DFT results

K2Cu2GeS4 [No. 13] / HSE06 / calculated band gap 2.66 eV [lab value: K2Cu2GeS4 (monoclinic): band gap = 2.3 eV (single crystal)]
BeBON [R3m] / PBE / bulk modulus 280 GPa
cubic perovskite cesium calcium fluoride [No. 221] / r2SCAN / density 4.15 g/cm³ / energy above competing phases -11 meV/atom / cohesive energy 4.82 eV/atom
Fe2TiO5 [Cmcm] / PBE / density 4.30 g/cm³ / energy above competing phases 44 meV/atom / cohesive energy 5.74 eV/atom [lab value: density = 4.36 g/cm³ (pseudobrookite)]
Y2Mn2Co15 [No. 194] / r2SCAN / volume 12.8 Å³ per atom
Y2GeCl2 [Pmmn] / HSEsol / energy of formation -1.82 eV per atom
Gd2Os2O11 [No. 139] / r2SCAN / largest atomic moment 6.90 μB / magnetisation 0.00 T / lead of parallel spins over the best other order -2 meV per magnetic atom
ordered Hg0.8Cd0.2O [No. 5] / HSE06+D3 / calculated band gap 1.59 eV